First-principles data

Formula & Space group & Theory & Result \\
\hline
tetradymite (Bi2Te2S) & R-3m, rhombohedral & G₀W₀@HSE06 with spin-orbit coupling & E_inv (G0W0, negative for inverted bands) 0.08 eV; energy margin of the class assignment at the G0W0 level 0.08 eV; lasting inversion energy E_inv at the G_0W_0 level 0.08 eV \\
Bi1 Se2 Tl1 & Fd-3m, cubic & G₀W₀@HSE06 with spin-orbit coupling & E_inv (G0W0, negative for inverted bands) -0.28 eV; energy margin of the class assignment at the G0W0 level 0.28 eV \\
Ga2 Sn1 Te1 & I-42d, tetragonal & G₀W₀@HSE06 with spin-orbit coupling & E_inv (G0W0, negative for inverted bands) 0.64 eV; energy margin of the class assignment at the G0W0 level 0.64 eV; lasting inversion energy E_inv at the G_0W_0 level 0.64 eV \\